Computed values

MgIr4 [I4/m], (110) surface, 12.9 Å film by HSE06 hybrid DFT → computed band gap 0.0 eV